* α-cristobalite SiO₂(101) surface with 4.9 single silanols/nm², etch step (*O)SiF3 + HF(g) → *OH + SiF4(g) (HF breaking the last Si-O back bond), 1.63 nm² surface cell: r²SCAN+rVV10 bond length d_O–H in the product for the bond formed in the reaction 0.97 Å